ScGaO3 (P63cm), wavelength: 589 by HSE06 with independent particles -> optical absorption coefficient at 589 nm (HSE06 bands) 0 per μm, ion-clamped IPA dielectric constant computed on HSE06 bands 3.65, HSE06 Abbe number 43.8
Ba2ZrTeO6 (Fm-3m), wavelength: 589 by HSE06 with independent particles -> optical absorption coefficient at 589 nm (HSE06 bands) 0 per μm, ion-clamped IPA dielectric constant computed on HSE06 bands 4.84, HSE06 Abbe number 13.8
Cu4Mg2HfTiO8 (C2), wavelength: 589 by HSE06 with independent particles -> optical absorption coefficient at 589 nm (HSE06 bands) 0 per μm, ion-clamped IPA dielectric constant computed on HSE06 bands 4.55, HSE06 Abbe number 11.2